Calculated properties

We ran HSE06 at r2SCAN's lattice on magnesium substituting for aluminum in α-alumina (charge state -1, C3 symmetry) and found that its average distance between the defect Mg atom and 3 neighboring O atoms is 1.947 angstrom.